Formula  Symmetry  Theory  Result
Pt3Al  I4/mcm  r²SCAN  a-axis lattice constant 5.472 angstrom; lattice constant c 7.883 angstrom
Hf2Ir2CoNiAl2  P-4m2  GGA-PBEsol  net magnetization 0.14 μB per atom